Calculated properties

1. L12 YAl₃: DFT (PBEsol) density of states within about 0.2 eV of the Fermi level 0.308 states/eV per atom, mean Fermi velocity 7.894 10⁵ m/s, Drude plasma energy (mean over directions) 5.812 eV, resistivity times mean free path, ρλ (mean over directions) 14.04 10⁻¹⁶ Ω m²
2. Ta3Mn3Ir3Al2Tl in Imm2, -2.25% biaxial strain in the (001) plane, other dimensions held: r2SCAN meta-GGA (remark: without LO-TO splitting) highest zone-center phonon 355 cm-1
3. CaKAs in P4/nmm, No. 129: DFT (PBEsol) elastic constant C33 39.13 GPa, elastic constant C44 6.35 GPa, Poisson's ratio (Hill average) 0.298, longitudinal speed of sound in a polycrystal 3.823 km/s, transverse speed of sound in a polycrystal 2.051 km/s, elastic Debye temperature 214.0 K
4. PbSn₃Ba₂O₆ in P1, No. 1: DFT (PBEsol) formation energy -1.8 eV/atom
5. MgGeN₂ in R3̄m, No. 166, (101̄0) in-plane biaxial strain of +1.5%: DFT (PBEsol) lowest optical phonon at the zone centre (negative if imaginary) 192.0 cm⁻¹, mean lattice thermal conductivity at 300 K 14.76 W/(m K), lattice thermal conductivity across the c axis at 300 K 16.59 W/(m K), lattice thermal conductivity along the c axis at 300 K 11.10 W/(m K), mean lattice thermal conductivity at 300 K with a single isotope of each element 15.40 W/(m K)
6. HfBaSb₂ in R3̄m, No. 166, at the lattice parameters of BaHfAs₂: PET-OMat-S (machine-learned potential) (remark: without LO-TO splitting) highest zone-center phonon 180 cm-1
7. GaAl2NP2 in P3m1, +1% biaxial strain in the (0001) plane: r²SCANh computed smallest direct gap 1.057 eV
8. Sc3InO4Cl2Br2 in Fmm2: HSE06+D3(BJ) bulk modulus 42 GPa
9. ZrHf₂Ca₃Sb₆ in Cm, No. 8: DFT (PBEsol) longitudinal speed of sound in a polycrystal 3.774 km/s, transverse speed of sound in a polycrystal 1.978 km/s, elastic Debye temperature 218.5 K
10. L12 Ni₃Mn, (001) in-plane biaxial strain of +1.6%: optB88-vdW computed band gap 0.0 eV [experiment: unstrained Ni3Mn (ordered fcc, Pm-3m): band gap 0 eV (metallic, no gap)]
11. ordered KGaS₁.₅Te₀.₅ in P3m1, No. 156, 1 GPa: MGGAC density of states within about 0.2 eV of the Fermi level 0.549 states/eV per atom
12. TiSSe in Pnma, No. 62: DFT-LDA volume 19 Å³/atom
13. MgIn2SnAs4 in I-42m, at 2 GPa: PBE0+SOC computed band gap 1.5 eV
14. HfCaN₂ in P4/nmm, No. 129: r2SCAN meta-GGA mean electronic relative permittivity 5.997, long-wavelength refractive index (mean over directions) 2.449, birefringence (extraordinary less ordinary index) 0.022, lowest optical phonon at the zone centre (negative if imaginary) 10.45 cm⁻¹
15. Ti2WIn in P4/mmm, +1% uniaxial strain along [110]: DFT (PBEsol) volume 17 Å³/atom
16. AgTi₆Te₂ in P6̄2m, No. 189: AM05 volume 18 Å³/atom